First-principles data

SiO<sub>2</sub>/Si(001) stack (structure 2), O vacancy (charge 0; 5.2 Å into the amorphous SiO2 from the interface; nearest its centre are Si at 1.2 Å, Si at 1.4 Å and O at 2.2 Å) in a stack by PBEsol on HSE06 geometries (remark: atoms' shifts narrowly missed their lab check; one small model of the interface) -> initial-state contribution to the defect-induced Si 2p binding-energy shift of an atom 1.2 Å from the defect's center -0.07 eV, initial-state contribution to the defect-induced Si 2p binding-energy shift of an atom 1.4 Å from the defect's center -0.10 eV, initial-state contribution to the defect-induced O 1s binding-energy shift of an atom 2.2 Å from the defect's center 0.09 eV, initial-state contribution to the defect-induced O 1s binding-energy shift of an atom 2.4 Å from the defect's center 0.08 eV, defect-induced ΔE<sub>B</sub>(O 1s) (initial state, averaged over 3 atoms 2.5 Å from the defect center) 0.05 eV, initial-state contribution to the defect-induced O 1s binding-energy shift of an atom 2.6 Å from the defect's center 0.02 eV